We ran LDA on domeykite (Cu3As) and found that its lattice constant a is 9.417 Å, its density is 8.450 g/cm³, its mean distance to the nearest neighbour is 2.376 Å, its shortest distance from As to its first shell of neighbours is 2.376 Å and its longest distance from As to its first shell of neighbours is 2.533 Å. Experimentally, it has a = 9.619 Å (domeykite, cubic) and a density of 8 g/cm³ (cubic). We ran r2SCAN on orthorhombic ordered Ba0.5Sr0.5TaO3 in Amm2 (external pressure of 4 GPa) (remark: doubtful) and found that its density of states at the Fermi level is 0.241 states/eV per atom.